Calculated properties

Crystal; Space group; Case; Functional; Remark; Oxygen-17 hyperfine interaction tensor eigenvalue closest to zero [MHz]; Intermediate-magnitude principal value of the ¹⁷O hyperfine tensor [MHz]; Largest-magnitude principal value of the ¹⁷O hyperfine tensor [MHz]; Core-polarization contribution to the ¹⁷O isotropic hyperfine coupling constant [MHz]
tetragonal TiSrO3; I4/mcm; Os_Ti, charge 0, spin 1, about C1 symmetry, nucleus: O with 1 Ti at 1.89 Å, 1 Os at 2.00 Å and 2 Sr at 2.69 to 2.70 Å, 2.0 Å from the atom with the most spin; DFT-HSE06; some of the distortion may be the host's own; 1.91; 3.78; -5.48; 2.13
bixbyite In2O3; Ia-3; As on O's site, charge +2, spin 1/2, about C1 symmetry, nucleus: O with 4 In at 2.12 to 2.25 Å, 2.95 Å from the atom with the most spin; DFT-HSE06; this charge is never the stable one; -8.43; -8.66; -35.7; 7.46
monoclinic HfO2; -; F_O-Y_Hf pair, charge +1, spin 1/2, on the O site with 3 Hf at a mean 2.08 Å, about C1 symmetry, nucleus: O with 3 Hf at 2.04 to 2.16 Å, 2.83 Å from the atom with the most spin; DFT-HSE06; -; 0.23; 0.51; -19.8; 5.57
HfSiO4; I4_1/amd; Ge_Hf, charge +1, spin 1/2, about C1 symmetry, nucleus: O with 1 Si at 1.68 Å, 1 Ge at 1.93 Å and 1 Hf at 2.37 Å, 2.62 Å from the atom with the most spin; DFT-HSE06; -; -2.86; -2.97; -13.6; 2.56
rutile GeO2; P42/mnm; Pd on Ge's site, charge -1, spin 1/2, about C2h symmetry, nucleus: O with 2 Ge at 1.84 to 1.87 Å and 1 Pd at 1.97 Å, 1.97 Å from the atom with the most spin, mean of 2 alike; DFT-HSE06; -; -13.6; -13.7; -21.1; 1.09
α-Al2O3; R-3c; Ca on Al's site next to Ga on Al's site, charge 0, spin 1/2, about C1 symmetry, nucleus: O with 3 Al at 1.87 to 2.00 Å, with the most spin; DFT-HSE06; -; 36.3; 36.6; -236; 76.6
hexagonal La2O3; -; Ge_La-O_i pair, charge 0, spin 1/2, about C1 symmetry, nucleus: O with 1 Ge at 1.76 Å and 3 La at 2.55 to 3.11 Å, part of the defect, 2.19 Å from the atom with the most spin; DFT-HSE06; this charge is never the stable one; -3.89; -4.10; -199; 55.8
rutile TiO2; -; Ga_Ti-Ga_Ti pair, charge -1, spin 1/2, about C2 symmetry, nucleus: O with 3 Ti at 1.94 to 2.00 Å, 2.74 Å from the atom with the most spin, mean of 4 alike; DFT-HSE06; this charge is never the stable one; 0.28; 0.36; -9.90; 2.69
monoclinic Ga2O3; -; Fe_Ga-Li_Ga pair, charge -1, spin 2, on the Ga site with 4 O at a mean 1.84 Å and the Ga site with 6 O at a mean 2.00 Å, about C1 symmetry, nucleus: O with 2 Ga at 1.84 to 1.85 Å and 1 Fe at 1.93 Å, 1.93 Å from the atom with the most spin; DFT-HSE06; -; -11.9; -15.8; -18.1; 2.20
HfZrO4; Pc; Sc on Hf's site next to a vacancy of O, polar orthorhombic phase, Hf and Zr in alternate (001) planes, charge +2, spin 1/2, on the O site with 2 Hf and 1 Zr at a mean 2.11 Å, about C1 symmetry, nucleus: O with 1 Hf at 2.06 Å, 1 Sc at 2.10 Å and 1 Zr at 2.20 Å, 2.72 Å from the atom with the most spin; DFT-HSE06; -; 0.18; 0.32; -13.1; 3.54
α-quartz SiO2; P3_221; Ge_Si-Zr_Si pair, charge -1, spin 1/2, about C1 symmetry, nucleus: O with 1 Ge at 1.80 Å and 1 Zr at 1.92 Å, 1.8 Å from the atom with the most spin; DFT-HSE06; a lower, rearranged state exists; -6.54; -6.76; -19.5; 2.85
tetragonal rutile SnO2; -; Bi_Sn, charge 0, spin 1/2, about D2h symmetry, nucleus: O with 2 Sn at 2.04 Å and 1 Bi at 2.16 Å, 2.16 Å from the atom with the most spin, mean of 2 alike; DFT-HSE06; -; -69.4; -70.3; -115; 11.2
monoclinic ZrO2; -; Si_Zr-Si_Zr pair, charge +1, spin 1/2, about C1 symmetry, nucleus: O with 1 O at 2.13 Å and 3 Zr at 2.16 to 2.21 Å, with the most spin; DFT-HSE06; -; 15.9; 17.0; -272; 83.0
wurtzite ZnO; P6_3mc; Te_O, charge +1, spin 1/2, about C1 symmetry, nucleus: O with 4 Zn at 1.94 to 2.00 Å, 3.21 Å from the atom with the most spin; DFT-HSE06; -; -8.61; -8.71; -38.2; 8.30
rock-salt MgO; -; Tc_Mg, charge 0, spin 1/2, about D4h symmetry, nucleus: O with 5 Mg at 2.03 to 2.09 Å and 1 Tc at 2.21 Å, 2.21 Å from the atom with the most spin, mean of 2 alike; DFT-HSE06; -; 0.71; 0.76; 0.76; -0.79
cubic Y2O3; Ia-3; Co on Y's site, charge +2, spin 3, on the Y site with 6 O at a mean 2.28 Å, about C1 symmetry, nucleus: O with 3 Y at 2.25 to 2.35 Å, 2.85 Å from the atom with the most spin; DFT-HSE06; a lower, rearranged state exists; 13.8; 13.9; -47.6; 17.3